Computed values

TiAl₂LiNaSi₃O₁₂ (space group #4) | DFT-r2SCAN | density 3.06 g cm⁻³ | energy relative to competing phases 25 meV/atom | cohesive energy 6.17 eV per atom
ZnAgYF₆ (space group #143) | DFT-r2SCAN | density 5.82 g cm⁻³ | cohesive energy 4.55 eV per atom
IrRhBi₂Ra₄O₁₀ (space group #5) | DFT-r2SCAN | density 9.51 g cm⁻³ | energy relative to competing phases 73 meV/atom | cohesive energy 4.69 eV per atom
CsPd6Te2 (space group P4/mmm) | r²SCAN+rVV10 | density 8.60 g cm⁻³ | cohesive energy 3.95 eV per atom | density of states at the Fermi level 0.773 per eV per atom
TaLaO₄ (space group #13) | DFT-r2SCAN | density 7.69 g cm⁻³ | energy relative to competing phases -51 meV/atom | cohesive energy 7.39 eV per atom
Sc₄Na₂S₅ (space group #164) | r²SCAN+rVV10 | density 2.88 g cm⁻³ | energy relative to competing phases 24 meV/atom | cohesive energy 5.03 eV per atom | density of states at the Fermi level 0.40 per eV per atom
La6GaTe5 (space group P-3m1) | r²SCAN+D4 | density 6.35 g cm⁻³ | energy relative to competing phases 61 meV/atom | density of states at the Fermi level 0.62 per eV per atom
AlFe₄Ta₃Sb₂ (space group #44) | DFT-r2SCAN | density 11.14 g cm⁻³ | energy relative to competing phases 138 meV/atom | cohesive energy 5.21 eV per atom
Na₂CaMgP₂O₈ (space group #14) | DFT-r2SCAN | density 3.16 g cm⁻³ | cohesive energy 5.32 eV per atom; vs measured: density 3.1 g/cm³ (brianite, measured specific gravity)
Pt₄Y₃Ba (space group #59) | DFT-r2SCAN | density 10.21 g cm⁻³ | energy relative to competing phases 43 meV/atom | cohesive energy 5.83 eV per atom | density of states at the Fermi level 0.58 per eV per atom
Sn₂HfBa₃O₉ (space group #123) | DFT-r2SCAN | density 7.54 g cm⁻³ | energy relative to competing phases 10 meV/atom | cohesive energy 5.84 eV per atom
Ac₉RaSb₆Te₃Se (space group #123) | r²SCAN+rVV10 | density 7.51 g cm⁻³ | energy relative to competing phases 29 meV/atom | cohesive energy 4.84 eV per atom | density of states at the Fermi level 0.30 per eV per atom
B₇C₄N₇ (space group #9) | DFT-r2SCAN | density 2.20 g cm⁻³ | energy relative to competing phases 61 meV/atom | cohesive energy 6.97 eV per atom
Hf₃₁CaC₁₆N₁₆ (space group #160) | DFT-r2SCAN | density 12.81 g cm⁻³ | energy relative to competing phases 27 meV/atom | cohesive energy 7.75 eV per atom | density of states at the Fermi level 0.18 per eV per atom
Zr₄InN₄ (space group #139) | DFT-r2SCAN | density 6.55 g cm⁻³ | cohesive energy 6.49 eV per atom | density of states at the Fermi level 0.253 per eV per atom
Ga₂Cu₂Li₄Cs₄Se₅S₃ (space group #1) | DFT-r2SCAN | density 4.37 g cm⁻³ | energy relative to competing phases 19 meV/atom | cohesive energy 3.40 eV per atom
V3Mo2Re4N8 (space group Pmn21) | DFT-r2SCAN | density 11.40 g cm⁻³ | cohesive energy 6.14 eV per atom | density of states at the Fermi level 0.19 per eV per atom
SiTe (space group P63mc) | optB86b-vdW | density 5.04 g cm⁻³ | energy relative to competing phases 58 meV/atom | density of states at the Fermi level 0.08 per eV per atom
Li2MgSiSe4 (space group I-4) | DFT-r2SCAN | density 3.34 g cm⁻³ | energy relative to competing phases 1 meV/atom | cohesive energy 3.59 eV per atom
Gd2O3 (space group Ia-3) | DFT-r2SCAN | density 7.64 g cm⁻³ | energy relative to competing phases -473 meV/atom | cohesive energy 7.03 eV per atom; vs measured: density 7.41 g/cm³ (cubic)
Hf2TaC3 (space group Immm) | DFT-r2SCAN | density 13.29 g cm⁻³ | energy relative to competing phases 2 meV/atom | cohesive energy 8.24 eV per atom | density of states at the Fermi level 0.21 per eV per atom
LiMoO2 (space group Fd-3m) | r²SCAN+U | density 5.48 g cm⁻³ | energy relative to competing phases 7 meV/atom
LaLi₂Si₂C (space group #139) | DFT-PBEsol | density 3.50 g cm⁻³ | energy relative to competing phases 192 meV/atom | density of states at the Fermi level 0.32 per eV per atom
SnAl₂ZnSb₄ (space group #82) | r²SCAN+rVV10 | density 5.00 g cm⁻³ | energy relative to competing phases 4 meV/atom | cohesive energy 3.13 eV per atom